{"compound": "niobium arsenide (NbAs)", "space_group": "I4_1md", "system": "-1.5% uniaxial strain along [110]", "method": "HSEsol", "strain energy per atom [meV atom⁻¹]": 4.654, "applied uniaxial stress (σ > 0 for tension) [GPa]": -5.949}
{"compound": "Co1 Pd1 Sn6", "space_group": "R-3", "method": "BLYP", "electronic density of states near the Fermi level (within about 0.2 eV) [states/eV per atom]": 0.647}